{"compound": "trigonal ordered Hf0.5Zr1.5SnN", "space_group": "P3m1, No. 156", "system": "sodium dopant on a zirconium site (site 1 of 3), 1 in every 12 substituted", "method": "HSE06", "electronic density of states near the Fermi level (within about 0.4 eV) [states/eV per atom]": 0.368}
{"compound": "trigonal TiMo3S4Se4", "space_group": "P3m1, No. 156", "system": "neutral sulfur vacancy (site 1 of 4), supercell of 36 atoms", "method": "GFN1-xTB (tight binding)", "remark": "doubtful: it relaxed to a cell whose proportions differ from the given one's by over 8%", "electronic density of states near the Fermi level (within about 0.4 eV) [states/eV per atom]": 0.301}
{"compound": "TiIrPt", "space_group": "P63/mmc", "system": "(10-10) surface, 11.3 Å film", "method": "HSE06", "electronic density of states near the Fermi level (within about 0.2 eV) [states/eV per atom]": 0.421}
{"compound": "tetragonal Sr2Pd", "space_group": "I4/mcm, No. 140", "system": "(100) face, d_slab = 7.4 Å", "method": "HISS", "computed energy band gap [eV]": 0.00}
{"compound": "monoclinic CuFeI4", "space_group": "C2, No. 5", "system": "manganese dopant on an iron site, 1 in every 6 substituted", "method": "HSE06", "computed largest energy gap near the Fermi level [eV]": 1.365, "computed gap between the highest occupied and lowest unoccupied levels [eV]": 0.297, "net magnetic moment of the simulation cell (spin only) [μ_B]": 1, "largest single-site spin moment (m_max) [μ_B]": 4.380}
{"compound": "orthorhombic WV2IrO8", "space_group": "Imm2, No. 44", "method": "PBEsol", "lowest zone-center optical phonon frequency (negative if imaginary) [cm^-1]": 130.9}
{"compound": "trigonal Ti4CuAl3", "space_group": "P3m1, No. 156", "system": "indium dopant on an aluminum site (next to 9 Al and 3 Cu), 1 in every 12 substituted", "method": "r2SCAN", "unit cell dimension a [Å]": 2.897, "c [Å]": 17.99, "mean dopant–neighbour distance over the 12 closest atoms [Å]": 2.859, "per-atom volume change ΔV/V_0 [%]": 1.755}
{"compound": "Sc2Se3", "space_group": "P21/m", "method": "PET-OMat-S (machine-learned potential)", "remark": "without LO-TO splitting", "highest Γ-point phonon frequency [cm^-1]": 299}
{"compound": "V5Cr", "space_group": "Cmmm", "system": "Mn substituting for V (site 2 of 3), 10% Mn", "method": "PBEsol", "electronic density of states near the Fermi level (within about 0.4 eV) [states/eV per atom]": 1.184}
{"compound": "hexagonal NaGeP", "space_group": "P63mc, No. 186", "system": "(11-20) face, d_slab = 9.0 Å", "method": "HSE06", "computed min. direct gap [eV]": 0.879}
{"compound": "Ta2VO6", "space_group": "P42/mnm", "system": "(100) surface, 9.5 Å film", "method": "r2SCAN", "remark": "not the ground state", "E_surf [J/m^2]": 1.41}
{"compound": "orthorhombic MnFe3Co", "space_group": "Imm2, No. 44", "system": "(100) face, d_slab = 3.6 Å", "method": "HISS", "computed energy band gap [eV]": 0.00}
{"compound": "tetragonal Ni5Ga2Si", "space_group": "I4/mmm, No. 139", "system": "(100) face, d_slab = 3.6 Å", "method": "HSE06", "vacuum work function [eV]": 4.53}
{"compound": "vanadyl phosphate", "system": "neutral vanadium vacancy in a sheet, supercell of 28 atoms", "method": "HSE06", "distance between the outermost atomic planes [Å]": 2.216, "max. displacement of host atoms [Å]": 1.561}
{"compound": "Ca4Au5In", "space_group": "P4/mmm", "system": "(110) surface, 10.1 Å film", "method": "PBEsol", "E_surf [J/m^2]": 0.66}
{"compound": "rhombohedral BiAs3", "space_group": "R-3m, No. 166", "method": "PET-OMAD-S (machine-learned potential)", "E_form [eV per atom]": 0.03}
{"compound": "cubic ordered Cs0.5Rb0.5VN2", "space_group": "F-43m, No. 216", "method": "vdW-DF-cx", "remark": "doubtful: the cell and its end members may not have kept one structure", "ΔE_mix vs. I-42d RbVN2 and I-42d CsVN2 [meV/atom]": 3.649}
{"compound": "tetragonal Mg5Zn4", "space_group": "I4/mmm, No. 139", "system": "cadmium dopant on a zinc site, 1 in every 12 substituted", "method": "LDA", "electronic density of states near the Fermi level (within about 0.4 eV) [states/eV per atom]": 0.356}
{"compound": "tetragonal Pd3PtZnCd", "space_group": "I4/mmm, No. 139", "method": "PBEsol", "bulk modulus [GPa]": 178}
{"compound": "orthorhombic magnesium silicon nitride", "space_group": "Pna21, No. 33", "system": "niobium dopant on a silicon site, 1 in every 8 substituted", "method": "HISS", "remark": "doubtful: differences from other cells or methods may come from unequal k-meshes, smearings or other settings", "largest single-site spin moment (m_max) [μ_B]": 0.517}
{"compound": "Sr2FeTaO6", "system": "(010) slab, ca. 11 Å thick, outermost oxygen exchanged for sulfur", "method": "HISS", "remark": "doubtful: the result may owe much to the strain of another method's geometry", "net magnetic moment μ [Bohr magnetons per atom]": 0.40}
{"compound": "monoclinic ordered Al1.5InGa0.5NAs2", "space_group": "Cm, No. 8", "method": "PBEsol", "remark": "doubtful: the cell and its end members may not have kept one structure", "ΔE_mix vs. Cm In5GaN2As4 and Cm Al5GaN2As4 [meV/atom]": 38.88}
{"compound": "ScNi2B", "space_group": "P3212", "system": "Cu substituting for Ni, 1 in 18", "method": "PBEsol", "substitutional energy [eV]": 0.85}
{"compound": "AgAlSnSe4", "space_group": "Imma", "system": "neutral Al-on-Ag antisite, 28-atom cell, from the pure elements", "method": "r2SCAN", "ΔE_f [eV]": -0.85}
{"compound": "orthorhombic calcium peroxide", "space_group": "Pna21, No. 33", "system": "(100) face, d_slab = 10.5 Å", "method": "PBEsol+D3(BJ)", "ionization energy [eV]": 3.77}
{"compound": "ZrTi6Sn4", "space_group": "C2/m", "system": "Sb substituting for Sn (12-fold site), 1 in 12", "method": "r2SCAN+SOC", "electronic density of states near the Fermi level (within about 0.4 eV) [states/eV per atom]": 0.959}
{"compound": "orthorhombic Mn2Au3", "space_group": "Fmmm, No. 69", "system": "neutral manganese vacancy, Mn-rich environment, 30 atoms per supercell", "method": "r2SCAN", "remark": "doubtful: it includes the strain energy of another functional's geometry", "ΔE_f [eV]": 0.99}
{"compound": "Ta2NbMoSe8", "space_group": "Imm2", "system": "neutral Se vacancy (site 4 of 4), 24-atom cell, from the pure elements", "method": "r2SCAN+rVV10", "ΔE_f [eV]": 2.98}
{"compound": "trigonal FePd2O6", "space_group": "P-31m, No. 162", "system": "atomically thin sheet, 2 ML", "method": "v2-sregTM", "largest single-site spin moment (m_max) [μ_B]": 1.760}
{"compound": "triclinic ordered PtS0.8Se0.6Te0.6", "space_group": "P1, No. 1", "method": "r2SCAN+D3(BJ)", "unit cell dimension a [Å]": 3.754, "lattice constant b [Å]": 6.447, "c [Å]": 13.96}
{"compound": "orthorhombic YTaN2O", "space_group": "Pmc21, No. 26", "system": "(010) face, d_slab = 18.4 Å", "method": "vdW-DF3-opt2", "ionization energy [eV]": 5.34}
{"compound": "monoclinic Hf4VS8Se2", "space_group": "Cm, No. 8", "system": "atomically thin sheet, 2 ML", "method": "rVV10", "remark": "doubtful: the reference from which the result counts may be unsound", "vacuum work function [eV]": 5.97}